compound; space group; method; result
MnNi4Si5Ge; No. 8; DFT (r2SCAN); "mean bond length at the Ge site for 4-fold coordination 2.400 Å; mean bond length at the Si site for 4-fold coordination 2.301 Å"
Si5Ge3Sn2; Cm; DFT (r2SCAN); mean bond length at the Ge site for 4-fold coordination 2.507 Å